[r2SCAN+rVV10] isolated slab with 4 metal-atom layers built from bulk P42/nmc HfO2 in the (001) orientation, 3.6 × 3.6 × 5.2 Å cell setting, bare surfaces, lateral lattice parameters relaxed, areas from the unrelaxed slab (remark: not checked against measurements; the film left that phase as it relaxed, and what it became depends on the search): ECN of cation layer 1 from each surface, averaged over the two sides = 5.2, ECN of cation layer 2 from each surface, averaged over the two sides = 6.3
[r2SCAN+rVV10] a free-standing (101) film of 8 cation layers cut from polar orthorhombic (Pca21) ZrO2, polar axis c, with 1 × (O replaced by 2 Cl) on each face per 37 Å² cell, faces named by its polarization as cut (remark: not checked against measurements; the film left that phase as it relaxed, and what it became depends on the search): effective CN in cation plane 1, counted from the surface toward which the polarization points = 5.8, effective CN in cation plane 2, counted from the surface toward which the polarization points = 6.2, effective CN in cation plane 3, counted from the surface toward which the polarization points = 6.8, effective CN in cation plane 4, counted from the surface toward which the polarization points = 6.7, effective CN in cation plane 5, counted from the surface toward which the polarization points = 6.7, effective CN in cation plane 6, counted from the surface toward which the polarization points = 6.7
[r2SCAN+rVV10] substrate-free Hf0.5Zr0.5O2 film 7 cation layers thick, cut parallel to the (011) plane of the monoclinic P21/c crystal, alternating Hf and Zr planes, bare surfaces (remark: not checked against measurements): cation layer 1 effective coordination number (layers numbered from the higher-vacuum-level side) = 4.6, cation layer 2 effective coordination number (layers numbered from the higher-vacuum-level side) = 6.2, cation layer 3 effective coordination number (layers numbered from the higher-vacuum-level side) = 6.8, cation layer 4 effective coordination number (layers numbered from the higher-vacuum-level side) = 6.7, cation layer 5 effective coordination number (layers numbered from the higher-vacuum-level side) = 6.8, cation layer 6 effective coordination number (layers numbered from the higher-vacuum-level side) = 6.5